DFT results

| Formula | System | Method | Remark | Nuclear quadrupole coupling constant C_Q of ¹⁷O [MHz] |
|---|---|---|---|---|
| amorphous Ga-Zn oxide (Ga:Zn = 5:1) | O atom (bonded to 2 Ga and 1 Zn at 1.89 to 1.90 Å), defect-free, quenched sample 2 | r2SCAN with semicore states | such values missed their lab check; a learned potential made the glass | 4.70 |